Task: estimate the r2SCAN+SOC result for CaIr2B2 in Fddd (remark: The undoped crystal's own electrons and holes change the coefficient by 10 μV/K or more up to 10²¹ per cm³ at 300 K, up to 10²¹ at 600 K and up to 10²¹ at 900 K, and the second set's often at heavier doping and lower temperature too. Those values hang on the overlap, and on giving electrons and holes the same relaxation time. r2SCAN can close a real gap. HSE06 gives these bands no gap).
Answer: a-axis electrical conductivity per relaxation time σ/τ of the undoped material at 300 K 90 ×10¹⁸ per Ω m s, a-axis electrical conductivity per relaxation time σ/τ of the undoped material at 600 K 91 ×10¹⁸ per Ω m s, a-axis electrical conductivity per relaxation time σ/τ of the undoped material at 900 K 93 ×10¹⁸ per Ω m s, intrinsic electrical conductivity in the b direction divided by the relaxation time at 300 K 180 ×10¹⁸ per Ω m s, intrinsic electrical conductivity in the b direction divided by the relaxation time at 600 K 180 ×10¹⁸ per Ω m s and intrinsic electrical conductivity in the b direction divided by the relaxation time at 900 K 180 ×10¹⁸ per Ω m s

Q: What does r2SCAN+SOC give for CsS3 in P-1?
A: The relaxation-time-normalized electrical conductivity of the undoped crystal at 900 K is 7.7e-05 ×10¹⁸ per Ω m s.

Q: What does hybrid DFT (HSE06) give for TbS2 in P2_1/c?
A: The relaxation-time-normalized electrical conductivity of the undoped crystal at 600 K is 0.00030 ×10¹⁸ per Ω m s and the relaxation-time-normalized electrical conductivity of the undoped crystal at 900 K is 0.016 ×10¹⁸ per Ω m s.

Q: What does r2SCAN+SOC give for AgIn2PSe2 in I-4m2 (remark: The undoped crystal's own electrons and holes change the coefficient by 10 μV/K or more up to 10¹⁹ per cm³ at 600 K and up to 10¹⁹ at 900 K, and the second set's often at heavier doping and lower temperature too. Those values, of which some even have their sign reversed, hang on the gap, and on giving electrons and holes the same relaxation time. r2SCAN usually makes a gap too narrow. HSE06 gives these bands a gap of 0.81 eV)?
A: The relaxation-time-normalized electrical conductivity of the undoped crystal at 300 K is 0.0020 ×10¹⁸ per Ω m s, the relaxation-time-normalized electrical conductivity of the undoped crystal at 600 K is 0.16 ×10¹⁸ per Ω m s and the relaxation-time-normalized electrical conductivity of the undoped crystal at 900 K is 0.81 ×10¹⁸ per Ω m s.

Task: estimate the r2SCAN+SOC result for Ag2SnSiTe4 in Fmm2 (remark: The undoped crystal's own electrons and holes change the coefficient by 10 μV/K or more up to 10¹⁸ per cm³ at 600 K and up to 10¹⁹ at 900 K, and the second set's often at heavier doping and lower temperature too. Those values, of which some even have their sign reversed, hang on the gap, and on giving electrons and holes the same relaxation time. r2SCAN usually makes a gap too narrow. HSE06 gives these bands a gap of 0.70 eV).
Answer: undoped conductivity σ along lattice vector c divided by scattering time τ at 300 K 0.00030 ×10¹⁸ per Ω m s, undoped conductivity σ along lattice vector c divided by scattering time τ at 600 K 0.052 ×10¹⁸ per Ω m s and undoped conductivity σ along lattice vector c divided by scattering time τ at 900 K 0.36 ×10¹⁸ per Ω m s

Q: What does r2SCAN+SOC give for TiGeTe6 in C2/m (remark: The undoped crystal's own electrons and holes change the coefficient by 10 μV/K or more up to 10¹⁹ per cm³ at 600 K and up to 10²⁰ at 900 K, and the second set's often at heavier doping and lower temperature too. Those values, of which some even have their sign reversed, hang on the gap, and on giving electrons and holes the same relaxation time. r2SCAN usually makes a gap too narrow. HSE06 gives these bands a gap of 0.48 eV)?
A: The ratio of electrical conductivity to relaxation time along the highest-conductivity axis at 300 K without doping is 0.0098 ×10¹⁸ per Ω m s, the ratio of electrical conductivity to relaxation time along the highest-conductivity axis at 600 K without doping is 0.64 ×10¹⁸ per Ω m s, the ratio of electrical conductivity to relaxation time along the highest-conductivity axis at 900 K without doping is 3.1 ×10¹⁸ per Ω m s, the undoped σ/τ along the second-best conducting axis at 300 K is 0.0086 ×10¹⁸ per Ω m s, the undoped σ/τ along the second-best conducting axis at 600 K is 0.64 ×10¹⁸ per Ω m s and the undoped σ/τ along the second-best conducting axis at 900 K is 2.9 ×10¹⁸ per Ω m s.

Q: What does r2SCAN+SOC give for Ba2Cu2TeSF2 in P4mm?
A: The relaxation-time-normalized electrical conductivity of the undoped crystal at 900 K is 0.00084 ×10¹⁸ per Ω m s.

Q: What does r2SCAN+SOC give for InSiS3 in C2/m?
A: The ratio of electrical conductivity to relaxation time along the highest-conductivity axis at 900 K without doping is 0.00035 ×10¹⁸ per Ω m s, the undoped σ/τ along the second-best conducting axis at 900 K is 8.2e-05 ×10¹⁸ per Ω m s and the lowest principal conductivity over scattering time at 900 K without doping is 3.3e-05 ×10¹⁸ per Ω m s.

Task: estimate the r2SCAN+SOC result for Zr2TlC in P63/mmc (remark: The undoped crystal's own electrons and holes change the coefficient by 10 μV/K or more up to 10²¹ per cm³ at 300 K, up to 10²¹ at 600 K and up to 10²¹ at 900 K, and the second set's often at heavier doping and lower temperature too. Those values hang on the overlap, and on giving electrons and holes the same relaxation time. r2SCAN can close a real gap. HSE06 gives these bands no gap).
Answer: relaxation-time-normalized electrical conductivity of the undoped crystal at 300 K 290 ×10¹⁸ per Ω m s, relaxation-time-normalized electrical conductivity of the undoped crystal at 600 K 290 ×10¹⁸ per Ω m s and relaxation-time-normalized electrical conductivity of the undoped crystal at 900 K 290 ×10¹⁸ per Ω m s

Task: estimate the HSE06+SOC result for Ba2SrBi2 in Cmc2_1.
Answer: a-axis electrical conductivity per relaxation time σ/τ of the undoped material at 600 K 0.0012 ×10¹⁸ per Ω m s, a-axis electrical conductivity per relaxation time σ/τ of the undoped material at 900 K 0.041 ×10¹⁸ per Ω m s, intrinsic electrical conductivity in the b direction divided by the relaxation time at 600 K 0.00033 ×10¹⁸ per Ω m s, intrinsic electrical conductivity in the b direction divided by the relaxation time at 900 K 0.011 ×10¹⁸ per Ω m s, undoped conductivity σ along lattice vector c divided by scattering time τ at 600 K 0.00063 ×10¹⁸ per Ω m s and undoped conductivity σ along lattice vector c divided by scattering time τ at 900 K 0.018 ×10¹⁸ per Ω m s

Q: What does HSE06+SOC give for SnSe5 in C2/m?
A: The relaxation-time-normalized electrical conductivity of the undoped crystal at 600 K is 0.0051 ×10¹⁸ per Ω m s and the relaxation-time-normalized electrical conductivity of the undoped crystal at 900 K is 0.12 ×10¹⁸ per Ω m s.

Task: estimate the r2SCAN+SOC result for BaNpO4(OH)·H2O in P-1 (remark: The undoped crystal's own electrons and holes change the coefficient by 10 μV/K or more up to 10¹⁸ per cm³ at 900 K, and the second set's often at heavier doping and lower temperature too. Those values hang on the gap, and on giving electrons and holes the same relaxation time. r2SCAN usually makes a gap too narrow. HSE06 gives these bands a gap of 3.18 eV; The holes are so heavy that they may hop rather than move in bands, which the calculation assumes).
Answer: relaxation-time-normalized electrical conductivity of the undoped crystal at 900 K 0.0012 ×10¹⁸ per Ω m s

Task: estimate the HSE06+SOC result for Bi6GeSe10 in R-3m.
Answer: a-axis electrical conductivity per relaxation time σ/τ of the undoped material at 300 K 0.024 ×10¹⁸ per Ω m s, a-axis electrical conductivity per relaxation time σ/τ of the undoped material at 600 K 0.40 ×10¹⁸ per Ω m s and a-axis electrical conductivity per relaxation time σ/τ of the undoped material at 900 K 1.4 ×10¹⁸ per Ω m s

Task: estimate the r2SCAN+SOC result for Cd5SeS4 in R3m.
Answer: relaxation-time-normalized electrical conductivity of the undoped crystal at 600 K 6.9e-05 ×10¹⁸ per Ω m s and relaxation-time-normalized electrical conductivity of the undoped crystal at 900 K 0.0044 ×10¹⁸ per Ω m s

Task: estimate the r2SCAN+SOC result for LaSeF in P-6m2.
Answer: a-axis electrical conductivity per relaxation time σ/τ of the undoped material at 900 K 0.00021 ×10¹⁸ per Ω m s and undoped conductivity σ along lattice vector c divided by scattering time τ at 900 K 0.00024 ×10¹⁸ per Ω m s

Task: estimate the r2SCAN+SOC result for SnS2 in R-3m.
Answer: relaxation-time-normalized electrical conductivity of the undoped crystal at 900 K 0.00054 ×10¹⁸ per Ω m s

Task: estimate the r2SCAN+SOC result for Mg2HgSe3 in Cc.
Answer: relaxation-time-normalized electrical conductivity of the undoped crystal at 900 K 0.00019 ×10¹⁸ per Ω m s

Task: estimate the HSE06+SOC result for Al2Te5 in C2/m.
Answer: ratio of electrical conductivity to relaxation time along the highest-conductivity axis at 900 K without doping 0.0034 ×10¹⁸ per Ω m s, undoped σ/τ along the second-best conducting axis at 900 K 0.0013 ×10¹⁸ per Ω m s and lowest principal conductivity over scattering time at 900 K without doping 0.00057 ×10¹⁸ per Ω m s

Task: estimate the r2SCAN+SOC result for TlBiTe2 in R-3m (remark: The undoped crystal's own electrons and holes change the coefficient by 10 μV/K or more up to 10¹⁹ per cm³ at 300 K, up to 10¹⁹ at 600 K and up to 10²⁰ at 900 K, and the second set's often at heavier doping and lower temperature too. Those values, of which some even have their sign reversed, hang on the gap, and on giving electrons and holes the same relaxation time. r2SCAN usually makes a gap too narrow. HSE06 gives these bands a gap of 0.05 eV).
Answer: relaxation-time-normalized electrical conductivity of the undoped crystal at 300 K 0.67 ×10¹⁸ per Ω m s, relaxation-time-normalized electrical conductivity of the undoped crystal at 600 K 3.4 ×10¹⁸ per Ω m s and relaxation-time-normalized electrical conductivity of the undoped crystal at 900 K 8.1 ×10¹⁸ per Ω m s

Q: What does HSE06+SOC give for ZnGaAlTe4 in I-4?
A: The a-axis electrical conductivity per relaxation time σ/τ of the undoped material at 900 K is 0.00015 ×10¹⁸ per Ω m s and the undoped conductivity σ along lattice vector c divided by scattering time τ at 900 K is 0.00013 ×10¹⁸ per Ω m s.

Q: What does HSE06+SOC give for Bi2PdO4 in P4/ncc?
A: The a-axis electrical conductivity per relaxation time σ/τ of the undoped material at 900 K is 0.0015 ×10¹⁸ per Ω m s and the undoped conductivity σ along lattice vector c divided by scattering time τ at 900 K is 0.0044 ×10¹⁸ per Ω m s.

Q: What does r2SCAN+SOC give for LaYCu2O2Te2 in P4mm?
A: The a-axis electrical conductivity per relaxation time σ/τ of the undoped material at 900 K is 0.0025 ×10¹⁸ per Ω m s and the undoped conductivity σ along lattice vector c divided by scattering time τ at 900 K is 0.0018 ×10¹⁸ per Ω m s.

Task: estimate the r2SCAN+SOC result for BaSr3Ge2 in Pmc2_1 (remark: The undoped crystal's own electrons and holes change the coefficient by 10 μV/K or more up to 10¹⁸ per cm³ at 600 K and up to 10¹⁹ at 900 K, and the second set's often at heavier doping and lower temperature too. Those values, of which some even have their sign reversed, hang on the gap, and on giving electrons and holes the same relaxation time. r2SCAN usually makes a gap too narrow. HSE06 gives these bands a gap of 0.54 eV).
Answer: undoped conductivity σ along lattice vector c divided by scattering time τ at 300 K 0.00051 ×10¹⁸ per Ω m s, undoped conductivity σ along lattice vector c divided by scattering time τ at 600 K 0.052 ×10¹⁸ per Ω m s and undoped conductivity σ along lattice vector c divided by scattering time τ at 900 K 0.33 ×10¹⁸ per Ω m s

Q: What does r2SCAN+SOC give for Zn2TiO4 in Imma?
A: The relaxation-time-normalized electrical conductivity of the undoped crystal at 900 K is 5.9e-05 ×10¹⁸ per Ω m s.